When BaRhSb (P21/c, No. 14) is calculated with r2SCAN+rVV10, the unscreened free-carrier plasma energy ħω_p is 1.60 eV, the lowest of the three principal unscreened plasma energies is 1.38 eV, the lowest plasmon frequency is 11.59 eV, the fraction of incident sunlight absorbed by an opaque specimen is 53 %, the T_vis of a 10 nm film is 35 % and the width of the hyperbolic region is 0.00 eV.
When La4BiSb2N2 (C2/m, No. 12) is calculated with r2SCAN+rVV10, the unscreened free-carrier plasma energy ħω_p is 2.25 eV, the lowest of the three principal unscreened plasma energies is 0.31 eV, the lowest plasmon frequency is 12.17 eV, the fraction of incident sunlight absorbed by an opaque specimen is 60 %, the T_vis of a 10 nm film is 33 % and the width of the hyperbolic region is 0.53 eV.
We ran r²SCAN on Sr4LaO(BO3)3 (Cm) and found that its density-of-states mass of conduction electrons is 0.60 m₀, its conduction-band effective DOS at 300 K is 1.2e+19 per cm³, its energy offset of the second conduction band from the first is 0.78 eV, its valence-band hole effective mass is 5.1 m₀, its density-of-states mass m_d* for holes is 5.7 m₀ and its effective density of states for holes at T = 300 K is 3.4e+20 per cm³.
We ran r2SCAN+rVV10 on La6GeAs2Te3 (C2/m, No. 12) and found that its La-5d N(E_F) per eV per La atom is 0.59, its La-4f N(E_F) per eV per La atom is 0.079, its Ge-4s N(E_F) per eV per Ge atom is 0.002, its Ge-4p N(E_F) per eV per Ge atom is 0.12, its As-4s N(E_F) per eV per As atom is 0.002 and its As-4p N(E_F) per eV per As atom is 0.058.
When TiNb (P21/m, No. 11) is calculated with r²SCAN, the g(E_F) is 1.19 per eV per atom.
We ran r²SCAN on Ti6AlSi (P-6m2) and found that its first-neighbor distance r(Ti–Ti) is 2.74 Å, its minimum Ti–Si interatomic distance is 2.78 Å and its minimum Ti–Al interatomic distance is 2.80 Å.
When LaNi2Sn2 (I4/mmm, No. 139) is calculated with r²SCAN, the density of states at the Fermi level with spin-orbit coupling is 0.75 per eV per atom.
When Sc4TiO4Se4 (C2/m, No. 12) is calculated with r²SCAN, the average partial charge on scandium by Bader partitioning is 1.99 e, the average partial charge on titanium by Bader partitioning is 1.93 e, the average partial charge on oxygen by Bader partitioning is -1.33 e and the average partial charge on selenium by Bader partitioning is -1.14 e.
We ran r2SCAN+rVV10 on PaI2Br2 (Pbam) and found that its calculated E_g^dir is 0.31 eV and its calculated band gap in the presence of spin-orbit coupling is 0.14 eV.
When Sc4ZnGa3 (R-3m, No. 166) is calculated with r²SCAN, the mean interband ε″ (800–2500 nm) is 18.
When VCr3 (Immm, No. 71) is calculated with r²SCAN, the V-3d N(E_F) per eV per V atom is 0.99 and the Cr-3d N(E_F) per eV per Cr atom is 0.36.
We ran r2SCAN+U on BaCr2PaO8 (P-1, No. 2) and found that its net spin moment is 0.25 Bohr magnetons per atom.
We ran r2SCAN+rVV10 on CsSH (I4/m, No. 87) and found that its elastic stiffness constant C16 is 0.2 GPa.
When ordered Cs0.5Rb0.5FeBr4 (P-1, No. 2) is calculated with r2SCAN+U+rVV10 shifted to the HSE06 gap, the index of refraction at 589 nm along a principal axis tilted 30° from a is 1.88, the refractive index (589 nm, 57° from c) is 1.90 and the refractive index (589 nm, 34° from c) is 1.92.
We ran HSE on Ca(HSeO4)2·H2O (P21/c, No. 14) and found that its calculated E_g^dir is 5.83 eV and its calculated band gap in the presence of spin-orbit coupling is 5.84 eV.
We ran r2SCAN+rVV10 on C6H8FeN10O2S2 (C2/c) and found that its position of the reflectivity dip is 420 nm and its reflectance R(λ_dip) is 6 %.
When Sr5Zn6 (Cmmm) is calculated with r²SCAN, the elastic stiffness constant C44 is 14.7 GPa, the elastic stiffness constant C55 is 15.7 GPa and the elastic stiffness constant C66 is 10.8 GPa.
When ScHfPt4Ga2 (P-6m2) is calculated with r²SCAN, the spectral reflectance R(λ) at 450 nm is 40 %, the spectral reflectance R(λ) at 550 nm is 38 %, the spectral reflectance R(λ) at 633 nm is 47 % and the spectral reflectance R(λ) at 650 nm is 48 %.
We ran r2SCAN+U shifted to the HSE06 gap on CaLa2FeO6 (P-1, No. 2) and found that its long-wavelength refractive index is 2.20, its electronic contribution to the dielectric constant is 4.85, its index of refraction at 589 nm is 2.28, its long-wavelength birefringence is 0.055, its birefringence at 589 nm is 0.058 and its Abbe no. is 19.
When Mg3InSe4 (P-43m) is calculated with r2SCAN+rVV10, the average partial charge on magnesium by Bader partitioning is 1.65 e, the average partial charge on indium by Bader partitioning is 0.83 e and the average partial charge on selenium by Bader partitioning is -1.44 e.
We ran r²SCAN on Cr2ZrO8 (Pmn21, No. 31) and found that its EFG V_zz (Zr) is 1.10 ×10²¹ V/m², its EFG asymmetry parameter η at the Zr site is 0.42, its Zr quadrupolar coupling constant C_Q (absolute value) is 4.69 MHz and its highest ν_NQR(Zr) is 1.36 MHz.
We ran r²SCAN on CaMgNiH4 (P213, No. 198) and found that its EFG V_zz (Ca) is 3.88 ×10²¹ V/m², its EFG asymmetry parameter η at the Ca site is 0.00, its Ca quadrupolar coupling constant C_Q (absolute value) is 3.82 MHz, its highest ν_NQR(Ca) is 0.819 MHz, its EFG V_zz (Mg) is 2.78 ×10²¹ V/m² and its EFG asymmetry parameter η at the Mg site is 0.00.
We ran r²SCAN on CuRhGeS4 (Imma, No. 74) and found that its shear modulus G is 57.9 GPa, its Young's modulus of elasticity is 147 GPa, its negative ratio of transverse to axial strain is 0.27, its density is 5.05 g/cm³, its bulk modulus is 106 GPa and its A^U is 0.23.
When InGa2Cl7 (Pna21) is calculated with r2SCAN+rVV10, the E_f is -1.35 eV per atom.
We ran r²SCAN on Ta3Nb2Fe2 (I4/mmm, No. 139) and found that its Ta 5d orbital occupancy per atom is 4.0, its occupied Ta 5d band centre relative to E_F is -2.42 eV, its Nb 4d orbital occupancy per atom is 4.4, its occupied Nb 4d band centre relative to E_F is -1.90 eV, its Fe 3d orbital occupancy per atom is 6.8 and its occupied Fe 3d band centre relative to E_F is -2.18 eV.
We ran r²SCAN on SrIrPtGa2 (P4/nmm, No. 129) and found that its Ga 4p orbital occupancy per atom is 2.2 and its occupied Ga 4p band centre relative to E_F is -3.30 eV.
We ran r²SCAN on Th6TcPb2 (P-62m, No. 189) and found that its Re(ε) at 633 nm is -9.4 and its ε″(633 nm) is 22.
We ran r²SCAN on GdAl22O34 (P-1, No. 2) and found that its net spin moment is 0.00 Bohr magnetons per atom.
When Cu(SO4)2 (C2/m, No. 12) is calculated with r2SCAN+rVV10, the E_f is -0.99 eV per atom.
When BaY2F8 (C2/m, No. 12) is calculated with r²SCAN, the effective mass of electrons is 1.30 m₀.
When HfMnCo2 (Fm-3m, No. 225) is calculated with r²SCAN, the spectral reflectance R(λ) at 450 nm is 52 %, the spectral reflectance R(λ) at 550 nm is 49 %, the spectral reflectance R(λ) at 633 nm is 50 % and the spectral reflectance R(λ) at 650 nm is 50 %.
When ScZn2Ga (Cmcm) is calculated with r²SCAN, the unscreened free-carrier plasma energy ħω_p is 3.41 eV, the lowest of the three principal unscreened plasma energies is 2.19 eV, the lowest plasmon frequency is 13.66 eV, the plasmonic figure of merit −ε′/ε″ at 633 nm is 0.10, the fraction of incident sunlight absorbed by an opaque specimen is 42 % and the T_vis of a 10 nm film is 26 %.